| Compound | Space group | System | measured | Method | Remark | Result |
|---|---|---|---|---|---|---|
| YTaC2 | R-3m | C-site B (B_C), 1/14 substitution | - | PBE | - | lattice constant a 3.312 Å; lattice constant c 16.80 Å; mean distance from the doped site to its 6 nearest neighbours 2.423 Å; change in volume per atom 0.784 % |
| NiAu | P4/mmm | (110) surface, 8.3 Å film | - | PBE | - | density of states within about 0.2 eV of the Fermi level 1.424 states/eV per atom; spin polarisation near the Fermi level -70.42 %; largest spin moment on one atom 0.504 μB |
| IrPtGe2 | Pmn2_1 | (100) face, thickness t = 5.5 Å | - | SCAN | - | work function 4.9 eV |
| zircon-type ZrSiO4 | - | (110) face, thickness t = 9.3 Å | - | LDA | - | theoretical smallest direct gap 4.474 eV |
| Ge2SbAsTe5 | P3m1 | neutral Te vacancy (next to 3 As), 36-atom cell, from the pure elements | - | MACE-MPA-0 (machine-learned potential) | doubtful: it includes the strain energy of another functional's geometry | formation energy 1.1 eV |
| AgCuIn4 | I422 | - | - | PBE | - | volume 22 Å³ per atom |
| Li2CdZnP2 | R3m | - | - | MACE-MPA-0 (machine-learned potential) | - | volume 18 Å³ per atom |
| A15 trivanadium silicide | - | vanadium-site Mn (Mn_V), 1/24 substitution | - | r2SCAN+rVV10 | doubtful: it includes the strain energy of another functional's geometry | substitution energy 0.0 eV |
| HfZr | P-6m2 | (11-20) surface, 6.4 Å film | - | PBEsol | - | work function 3.2 eV |
| Mn2Co4GaSi | R-3m | neutral Mn monovacancy (V_Mn), 32-site supercell | - | PBEsol | - | mean outward shift of the defect site's first shell of neighbours -0.010 Å; largest shift of a host atom 0.045 Å |
| In4Al2N5P | Cm | Al-site Zn (Zn_Al) (site 2 of 2), 1/4 substitution | - | PBEsol | doubtful | density of states within about 0.4 eV of the Fermi level 0.045 states/eV per atom |
| BaAlBO3F2 | P-62c | neutral Al monovacancy (V_Al), 48-site supercell | - | r2SCAN | - | mean outward shift of the defect site's first shell of neighbours 0.236 Å; largest shift of a host atom 0.237 Å |
| WMoN2 | P6_3/mmc | N-site Cl (Cl_N), 1/16 substitution | - | PET-OMAD-S (machine-learned potential) | - | substitution energy 4.6 eV |
| V3MoO6 | R3 | - | - | r2SCAN | doubtful | magnetic moment 0.3 μB per atom |
| tohdite (HAl5O8) | - | Al-site Ge (Ge_Al) (site 1 of 3), 1/10 substitution | - | WC | doubtful | net spin moment of the cell 0.125 μB; largest spin moment on one atom 0.036 μB |
| HfSTe | P6_3mc | sheet, 3-layer stack | - | PBE+D3(BJ) | - | density of states within about 0.2 eV of the Fermi level 0.299 states/eV per atom |
| In5GaTe3Se3 | - | sheet | - | r2SCAN | - | formation energy -0.5 eV per atom |
| titania-B | - | (100) face, thickness t = 11.6 Å | TiO2 (TiO2 (B), C2/m): band gap 3.0 eV (n-type) | LAK | doubtful: the cell's symmetry or starting geometry may have kept it from a lower structure | theoretical band gap 2.2 eV |
| ZnPb | Pm-3m | (110) surface, 12.9 Å film | - | WC | - | work function 3.7 eV |
| CrB-type ZrNi | - | (010) face, thickness t = 9.9 Å | - | PBEsol | - | density of states within about 0.2 eV of the Fermi level 0.906 states/eV per atom |
| TaWMo2Se8 | Pmm2 | neutral W-on-Mo antisite (site 1 of 2), 24-atom cell | - | optB88-vdW | doubtful | density of states within about 0.4 eV of the Fermi level 0.266 states/eV per atom |
| MgCdSe2 | P3m1 | (11-20) face, thickness t = 4.3 Å | - | PBEsol | - | mean distance to the nearest neighbour 2.530 Å; distance between the film's outermost nuclei 2.651 Å; shortest distance between two atoms 2.503 Å |
| WSSe | P-3m1 | sheet, 4-layer stack | - | PBE+D3(BJ) | - | electron affinity 3.6 eV |
| HfZrSeS2O3 | - | sheet | - | LDA | - | formation energy -2.0 eV per atom |